Computed values

Q: What does r2SCAN give for L12 Tl$_3$Tb?
A: The formation energy from the elements is -0.32 eV per atom.
Experiment gives it a formation enthalpy of -34.08 kcal/mol (AuCu3 type, 298 K, DTA).

Task: estimate the r2SCAN result for ZrHfNaN$_3$ [No. 12].
Answer: formation energy from the elements -1.59 eV per atom

Q: What does r2SCAN give for Al$_5$Sb$_2$As$_3$ [No. 119]?
A: The formation energy from the elements is -0.45 eV per atom.

Q: What does r2SCAN give for LiSrTa$_2$O$_7$H [No. 40]?
A: The formation energy from the elements is -2.88 eV per atom.

Q: What does r2SCAN give for AuGa [P213]?
A: The formation energy from the elements is -0.12 eV per atom.

Q: What does r2SCAN give for GaScBi$_2$O$_6$ [No. 146]?
A: The formation energy from the elements is -2.10 eV per atom.

Q: What does r²SCAN+rVV10 give for Ga$_2$CaI$_4$ [No. 65]?
A: The formation energy from the elements is -0.94 eV per atom.

Task: estimate the r2SCAN result for Ti$_2$Zr$_3$Ba$_5$O$_{15}$ [No. 166].
Answer: formation energy from the elements -3.52 eV per atom

Q: What does r²SCAN+rVV10 give for BaNb2WSe6 [R32]?
A: The formation energy from the elements is -1.20 eV per atom.

Q: What does r2SCAN give for CaNi [R-3m]?
A: The formation energy from the elements is -0.11 eV per atom.

Task: estimate the r2SCAN result for Ag2PbTh2Tl [P3m1].
Answer: formation energy from the elements -0.27 eV per atom

Task: estimate the PBEsol result for PbTl$_2$Ca [No. 139].
Answer: formation energy from the elements -0.30 eV per atom

Q: What does r²SCAN+rVV10 give for GeP$_2$ (germanium diphosphide) [No. 113]?
A: The formation energy from the elements is -0.01 eV per atom.

Task: estimate the vdW-DF3-opt2 result for Bi2CdZnO6 [R3].
Answer: formation energy from the elements -1.21 eV per atom

Task: estimate the optB86b-vdW result for TiOF$_2$ (titanium oxydifluoride) [No. 123].
Answer: formation energy from the elements -3.31 eV per atom

Q: What does r2SCAN give for RuLu [No. 221]?
A: The formation energy from the elements is -0.42 eV per atom.